With DFT-PBEsol, we obtain for CsCl-type KH [Pm-3m] (+1.2% biaxial strain in the (001) plane) an energy relative to the unstrained cell of 0.701 meV/atom and a mean in-plane stress, positive in tension of 0.622 GPa.

With SOGGA11, we obtain for Ni3IrTi2 [R-3m] a formation energy of -0.47 eV/atom.

With DFT-r2SCAN, we obtain for MgTi2Au3 [P4/mmm] a magnetic moment of 0.34 μB/atom.

Calculations on AlB2-type VB2 [P6/mmm] with PBEsol+DMFT yield a largest lasting moment of a d shell in the paramagnet of 0.139 μB, a largest instantaneous moment of a d shell of 1.762 μB and a mass enhancement of the quasiparticles of 1.186.

With DFT-r2SCAN, we obtain for In4GaPAs4 [Imm2] (-2.4% uniaxial strain along [010]) a longest distance from In to its first shell of neighbours of 2.628 Å and a mean transverse strain of 0.626 %.

Calculations on AuAg2Ta3 [C2/m] with PET-OMat-S (machine-learned potential) yield a formation energy of 0.22 eV/atom.

Calculations on wurtzite CdSe [P63mc] (-2.25% uniaxial strain along [11-20]) with DFT-HSE06 yield a calculated band gap of 1.49 eV. Measurements on unstrained CdSe (hexagonal, P63mc) find a band gap of 1.74 eV.

With WC, we obtain for HgAsOSe [C2] a formation energy of -0.42 eV/atom.